First-principles data

1. Mo(110), with half a layer of O in threefold hollows (2×1), surface Mo atom (bonded to H, O and 10 Mo, and to S of the adsorbate; 1.1 Å below the adsorbate-free surface's top heavy atom) beside reacted HexSH (split into C6H13S (on Mo) and H (on Mo)), coverage 0.89 per nm²: r2SCAN ΔSCF on r2SCAN+rVV10 geometries (remark: its lab check passed, but had no case like this; other products may be lower) molybdenum 3d5/2 electron binding energy below the Fermi level after calibration against a single experimental peak 228.14 eV, molybdenum 3d5/2 core-electron binding energy shift (ΔCEBE) from the same level in the substrate 0.24 eV, initial-state part of BE(Mo 3d5/2) − BE(substrate Mo 3d5/2) 0.34 eV, final-state contribution to the Mo 3d5/2 core-level shift relative to the substrate peak -0.10 eV